Computed values

NH₂/NH-terminated β-Si₃N₄(0001) (6.0 NH₂ nm⁻², 6.0 NH nm⁻²), band of the Si-N stretch of NH2 bonded to Si (3 modes per cell) at the reacting site before the step N-H* + HfCp(NMe2)3 → N-Hf(C5H5)(NMe2)2* + HNMe2, supercell cross-section 1.5 nm² by rev-vdW-DF2 (remark: such values missed their lab check in r2SCAN+rVV10) => intensity-weighted band centre (harmonic) 810 1/cm
MgO [Fm-3m], B on Mg's site next to B on Mg's site, charge -1, C2v symmetry, local vibrational mode: the 5th highest of 5, mostly of atoms other than the defect's B and B by r2SCAN (remark: its lab check passed, but had no case like this; may lie within the host's longitudinal optical band) => harmonic frequency ω 722 1/cm